First-principles data

Compound & Case & Method & Remark & Result \\
\hline
an isolated pair of neutral B and Ta atoms & lowest electronic state found, relative to the separate atoms & scalar-relativistic r2SCAN & not checked against measurements; lacks spin-orbit coupling, which matters here & E_int at R = 1.3 Å 6.857 eV; E_int at R = 1.4 Å 2.964 eV; E_int at R = 1.5 Å 0.295 eV; E_int at R = 1.6 Å -1.395 eV; E_int at R = 1.8 Å -2.993 eV \\
an isolated pair of neutral Pd and Sb atoms & lowest electronic state found, relative to the separate atoms & scalar-relativistic r2SCAN & not checked against measurements & E_int at R = 1.4 Å 43.68 eV; E_int at R = 1.5 Å 27.02 eV; E_int at R = 1.6 Å 16.27 eV; E_int at R = 1.8 Å 4.654 eV; E_int at R = 2 Å -0.025 eV; E_int at R = 2.2 Å -1.635 eV \\
isolated neutral Kr–Nb diatomic system & lowest-energy electronic solution found, vs. two non-interacting atoms & scalar-relativistic r2SCAN & not checked against measurements & E_int at R = 1.3 Å 59.97 eV; E_int at R = 1.4 Å 40.95 eV; E_int at R = 1.5 Å 28.08 eV; E_int at R = 1.6 Å 19.17 eV; E_int at R = 1.8 Å 8.722 eV; E_int at R = 2 Å 3.744 eV \\
isolated neutral Tc–Ba diatomic system & lowest-energy electronic solution found, vs. two non-interacting atoms & scalar-relativistic MP2 & not checked against measurements & E_int at R = 1.5 Å 26.48 eV \\